Crystal	Symmetry	System	Theory	(+/2+) CTL above the VBM [eV]	(+/2+) CTL below the CBM [eV]	(0/+) CTL above the VBM [eV]	(0/+) CTL below the CBM [eV]	(-/0) CTL above the VBM [eV]	(-/0) CTL below the CBM [eV]
BeZn₃Se₄	P4̄3m	zinc-on-selenium antisite	DD-RSH-CAM	1.82	1.78	2.11	1.49	2.76	0.85